| formula | system | functional | remark | enthalpic barrier at 298 K from infinitely separated reactants along the singlet reaction path [kJ mol⁻¹] |
|---|---|---|---|---|
| gas-phase reaction Hf(CH3)2Cp2 + SiF(OH)(OSiH3)2 → Hf(OSiF(OSiH3)2)(CH3)Cp2 + CH4 | second reactant: a molecular model of a silanol beside a fluoride; surface modeled: silica | r2SCAN-D4//ωB97X-D3(BJ) | not checked against measurements | -2.3 |